r2SCAN with a full core hole predicts that an O atom (neighbours Zn at 1.94 Å (which has 4 O), Zn at 2.04 Å (4 O), In at 2.16 Å (5 O), In at 2.17 Å (6 O); 3.98 Å from the defect) at an O vacancy (charge 0; the missing O was bonded to 1 In, 1 Ga and 1 Zn; nearest metals Zn at 1.6 Å, Ga at 1.9 Å, In at 1.9 Å, Ga at 2.6 Å and Ga at 3.0 Å) in InGaZnO4 in the amorphous phase (remark: such values missed their lab check; a learned potential made the glass) has a shift of the onset of the O K-edge absorption (relative to the same atom without the defect) of 0.13 eV and a shift of the centroid of the O K-edge absorption (relative to the same atom without the defect) of 0.08 eV.
r2SCAN with half a core hole predicts that an O atom (of a hydroxyl; neighbours Ga at 1.95 Å (which has 5 O), Ga at 1.96 Å (5 O); H at 0.975 Å; 0.98 Å from the defect) at interstitial H (charge +1; as a hydroxyl; nearest metals Ga at 2.3 Å, Ga at 2.4 Å, Ga at 2.5 Å, Ga at 2.7 Å and Ga at 3.1 Å) in amorphous Ga2O3 (remark: such values missed their lab check; a learned potential made the glass) has a shift of the onset of the O K-edge absorption (relative to the same atom without the defect) of 1.65 eV and a shift of the centroid of the O K-edge absorption (relative to the same atom without the defect) of 1.67 eV.
r2SCAN with half a core hole predicts that an O atom (of a hydroxyl; neighbours Ga at 1.93 Å (which has 4 O), In at 2.23 Å (6 O); H at 0.980 Å; 0.98 Å from the defect) at interstitial H (charge +1; as a hydroxyl; nearest metals Ga at 2.5 Å, In at 2.7 Å, Ga at 2.9 Å, Ga at 3.2 Å and In at 3.2 Å) in amorphous In-Ga oxide (In:Ga = 3:1) (remark: such values missed their lab check; a learned potential made the glass) has a shift of the onset of the O K-edge absorption (relative to the same atom without the defect) of 2.24 eV and a shift of the centroid of the O K-edge absorption (relative to the same atom without the defect) of 1.35 eV.
LAK with a full core hole on r2SCAN geometries gives an O atom (neighbours Ga at 1.85 Å (which has 5 O), Zn at 1.97 Å (4 O), Zn at 2.02 Å (4 O), In at 2.25 Å (4 O); 2.87 Å from the defect) at an O vacancy (charge 0; the missing O was bonded to 2 In and 1 Ga; nearest metals In at 1.5 Å, In at 1.6 Å, Ga at 2.9 Å, Ga at 3.1 Å and In at 3.4 Å) in amorphous In-Ga-Zn-O (In:Ga:Zn = 3:1:2) (remark: such values missed their lab check; a learned potential made the glass; it may ionize in a larger cell; includes a lasting rearrangement of the glass) a shift of the onset of the O K-edge absorption (relative to the same atom without the defect) of -0.73 eV and a shift of the centroid of the O K-edge absorption (relative to the same atom without the defect) of -0.03 eV.
LAK with a full core hole on r2SCAN geometries gives an O atom (neighbours Zn at 1.87 Å (which has 4 O), Zn at 1.89 Å (4 O), Zn at 1.89 Å (5 O); 1.98 Å from the defect) at an O vacancy (charge +2; the missing O was bonded to 1 Ga and 3 Zn; nearest metals Zn at 1.8 Å, Zn at 2.3 Å, Zn at 2.3 Å, Ga at 2.3 Å and Ga at 3.2 Å) in amorphous In-Ga-Zn oxide (In:Ga:Zn = 1:1:4) (remark: such values missed their lab check; a learned potential made the glass; includes a lasting rearrangement of the glass) a shift of the onset of the O K-edge absorption (relative to the same atom without the defect) of -0.16 eV and a shift of the centroid of the O K-edge absorption (relative to the same atom without the defect) of -0.18 eV.
LAK with a full core hole on r2SCAN geometries predicts that an O atom (of a hydroxyl; neighbours Ga at 1.87 Å (which has 4 O), Ga at 1.94 Å (6 O); H at 1.007 Å; 1.01 Å from the defect) at interstitial H (charge +1; as a hydroxyl; nearest metals Ga at 2.3 Å, In at 2.4 Å, Ga at 2.5 Å, Ga at 2.8 Å and In at 3.0 Å) in amorphous In-Ga-Zn oxide (In:Ga:Zn = 2:1:1) (remark: such values missed their lab check; a learned potential made the glass) has a shift of the onset of the O K-edge absorption (relative to the same atom without the defect) of 1.85 eV and a shift of the centroid of the O K-edge absorption (relative to the same atom without the defect) of 1.10 eV.